1. MgS2 (R-3m, No. 166): LDA V/N 20.1 Å³ per atom
2. AlAgPtSc (F-43m, No. 216), keeping the ScPtCuAl lattice: HSE06 second-order elastic constant C44 72.05 GPa, Voigt-Reuss-Hill Poisson ratio ν_VRH 0.382, longitudinal wave speed cL in a polycrystal 5.033 km s⁻¹, S-wave velocity of the polycrystalline material 2.203 km s⁻¹, Debye temperature ΘD from the average sound velocity 297.0 K
3. Hf2RuNiBi2 (I-42d): PBEsol bulk elastic modulus 133 GPa
4. Pb2SnTeO4Br2 (Amm2, No. 38), biaxial ε∥ = +1.2%, (100) plane: r2SCAN+SOC hole effective mass (harmonic mean over directions) 1.193 m_e, strain energy per atom 1.645 meV per atom, ⟨σ∥⟩ (tension positive) 1.046 GPa